Calculations on the reaction CH3CH2I* → C2H5* + I* on Mo(110) precovered with 3.6 PF3 per nm² (1.12 nm² cell) with RPBE//rev-vdW-DF2 (remark: any barrier to entering the layer is left out; further bonds break past the saddle) yield an energy of the transition state relative to the gas-phase reactant of -0.40 eV.
Calculations on the reaction IrCp(CO)2* → Ir(CO)2* + (Cp)* on Ir(100) with r2SCAN+rVV10//rev-vdW-DF2 (remark: the same calculation in rev-vdW-DF2 missed its lab check; it probably has a faster way to split) yield an energy of the transition state relative to the gas-phase reactant of -4.52 eV.
With r2SCAN+rVV10//rev-vdW-DF2, we obtain for CH₃CH₂OH* dissociation to CH₂CH₂OH* + H* on CO/Ru(0001) with 9.8 CO species/nm² (1.02 nm² surface supercell) (remark: the same calculation in rev-vdW-DF2 missed its lab check on clean surfaces' barriers; any barrier to entering the layer is left out) an energy of the transition state relative to the gas-phase reactant of -0.25 eV.
Calculations on the reaction (CH3)2NNH2* → CH3N(CH2)NH2* + H* on Rh(111) precovered with 2.5 Me-amd per nm² (1.57 nm² cell, Me-amd: N,N'-dimethylacetamidinate) with optB88-vdW//rev-vdW-DF2 (remark: the same calculation in rev-vdW-DF2 missed its lab check on clean surfaces' barriers; any barrier to entering the layer is left out) yield an energy of the transition state relative to the gas-phase reactant of -0.38 eV.